{"formula": "a-GaZnO (Ga:Zn = 1:5)", "case": "Ga atom (neighbours O at 1.80, 1.83 and 1.84 Å; nearest metal Zn at 2.88 Å; 1.89 Å from the defect) at an O vacancy (charge +1; the missing O was bonded to 2 Ga and 1 Zn; nearest metals Ga at 1.6 Å, Ga at 1.9 Å, Zn at 2.2 Å, Zn at 3.0 Å and Zn at 3.4 Å)", "xc": "DFT-r2SCAN", "remark": "a learned potential made the glass; the structure isn't a minimum in HSE06; this form is never the stable one in HSE06", "Ns↑ − Ns↓ in the atom's PAW sphere [electrons]": 0.014, "spin-up minus spin-down p occupancy of the atom's PAW sphere [electrons]": 0.038, "l = 2 spin population in the atom's PAW augmentation sphere [electrons]": 0.013}